Calculated properties

Calculations on C<sub>11</sub>H<sub>11</sub>NO<sub>6</sub> [P-1, no. 2] with r2SCAN+SOC yield a r2SCAN band gap with spin-orbit coupling of 3.34 eV.
Calculations on ScCo<sub>2</sub>As<sub>2</sub> [P4/nmm, no. 129] with r2SCAN yield a number of electrons in occupied 4p states per As atom of 3.7 and a DOS-weighted average of E − E<sub>F</sub> over occupied As 4p states of -4.79 eV.
Calculations on silver indium telluride [P-4m2, no. 115] with r2SCAN+SOC yield a r2SCAN band gap with spin-orbit coupling of 0.10 eV. Measurements on AgInTe2 (I-42d) find a band gap of 1.0 eV.
Calculations on CdSnCl<sub>4</sub> [P2/m, no. 10] with HSE06 yield a calculated band gap E<sub>g</sub> of 3.73 eV.
Calculations on Ba<sub>2</sub>Ta<sub>3</sub>WO<sub>12</sub> [R-3m, no. 166] with r2SCAN+U yield an elastic stiffness C11 of 229 GPa, an elastic stiffness C12 of 51.4 GPa, an elastic stiffness C13 of 44.8 GPa, an elastic stiffness C33 of 183 GPa, an elastic stiffness C44 of 69.9 GPa and an elastic stiffness C14 of 5.6 GPa.
Calculations on BaSbSe<sub>3</sub> [P2<sub>1</sub>/c, no. 14] with r2SCAN+rVV10 yield a V<sub>zz</sub> at the Ba nucleus of -10.8 ×10²¹ V/m², a Ba-site field-gradient asymmetry parameter of 0.21, a Ba quadrupolar coupling constant C<sub>Q</sub> (absolute value) of 61.6 MHz, a highest Ba NQR frequency of 31.0 MHz, a V<sub>zz</sub> at the Sb nucleus of 9.79 ×10²¹ V/m² and a Sb-site field-gradient asymmetry parameter of 0.65.
With r2SCAN, we obtain for Ti<sub>2</sub>RhGa [F-43m, no. 216] a Rh local moment of -0.13 Bohr magnetons and a Ga local moment of -0.03 Bohr magnetons.
Calculations on Bi<sub>2</sub>S<sub>6</sub>O<sub>21</sub> [P-1, no. 2] with r2SCAN yield an average Bader volume per Bi atom of 16.3 Å³, an average Bader volume per S atom of 3.7 Å³ and an average Bader volume per O atom of 15.6 Å³.
With r2SCAN, we obtain for Nb4V2Ga3N3 [C2/c] an average Bader volume per Nb atom of 13.8 Å³, an average Bader volume per V atom of 10.0 Å³, an average Bader volume per Ga atom of 18.3 Å³ and an average Bader volume per N atom of 10.0 Å³.
Calculations on Co<sub>2</sub>RuIr [I-4m2, no. 119] with r2SCAN yield a minimum Co–Ir interatomic distance of 2.59 Å and a minimum Co–Ru interatomic distance of 2.59 Å.
Calculations on Sc<sub>2</sub>Ni<sub>2</sub>Cu [P4/mbm, no. 127] with r2SCAN yield a ρλ figure of merit along the worst transport axis of 12.5 ×10⁻¹⁶ Ω m².
With r2SCAN, we obtain for Sr<sub>2</sub>Ca(BO<sub>3</sub>)<sub>2</sub> [R-3m, no. 166] an average electron effective mass of 0.55 mₑ.
Calculations on BaSrCoO4 [P21/m] with r2SCAN+U yield a ⟨q<sub>Bader</sub>⟩(Ba) of 1.61 e, a ⟨q<sub>Bader</sub>⟩(Sr) of 1.61 e, a ⟨q<sub>Bader</sub>⟩(Co) of 1.64 e and a ⟨q<sub>Bader</sub>⟩(O) of -1.21 e.
With r2SCAN, we obtain for olivine-type LiScSiO<sub>4</sub> an enthalpy of formation of -3.23 eV per atom.
With r2SCAN+U+rVV10, we obtain for RbVBrCl<sub>4</sub> [C2/m, no. 12] a minimum V–Cl interatomic distance of 2.17 Å, a minimum V–Br interatomic distance of 2.52 Å and a minimum Rb–Cl interatomic distance of 3.26 Å.
Calculations on CsRb(SeH)<sub>2</sub> [Pm, no. 6] with r2SCAN+rVV10 yield a minimum H–Se interatomic distance of 1.47 Å, a minimum Cs–Se interatomic distance of 3.60 Å and a minimum Rb–Se interatomic distance of 3.61 Å.